DFT results

Calculations on monoclinic Mg4PtAg (space group C2/m, No. 12) with r2SCAN yield a spectral reflectance R(λ) at 450 nm of 67 %, a spectral reflectance R(λ) at 550 nm of 68 %, a spectral reflectance R(λ) at 633 nm of 68 % and a spectral reflectance R(λ) at 650 nm of 68 %. With r2SCAN, we obtain for TaRu3 (space group Pnma) a spectral reflectance R(λ) at 450 nm of 65 %, a spectral reflectance R(λ) at 550 nm of 65 %, a spectral reflectance R(λ) at 633 nm of 65 % and a spectral reflectance R(λ) at 650 nm of 65 %. Calculations on tetragonal Zn3Al5 (space group P4/mmm, No. 123) with r2SCAN yield a spectral reflectance R(λ) at 450 nm of 88 %, a spectral reflectance R(λ) at 550 nm of 87 %, a spectral reflectance R(λ) at 633 nm of 82 % and a spectral reflectance R(λ) at 650 nm of 81 %. With r2SCAN, we obtain for tetragonal MgCu3 (space group I4/mmm, No. 139) a spectral reflectance R(λ) at 450 nm of 41 %, a spectral reflectance R(λ) at 550 nm of 71 %, a spectral reflectance R(λ) at 633 nm of 89 % and a spectral reflectance R(λ) at 650 nm of 90 %.